zinc-blende CdTe (F$\bar{4}$3m, #216), Ta replacing Cd, charge +3, atom: Te with 1 Ta at 2.64 Å and 3 Cd at 3.08 Å, 2.6 Å from the defect
functional: PBEsol ΔSCF on r²SCAN geometries
remark: such values missed their lab check, which had only other elements; less sure, as charge may have moved towards the hole
E$_{B}$(Te 3d) − E$_{B}$(Te 3d, perfect crystal): 1.02 eV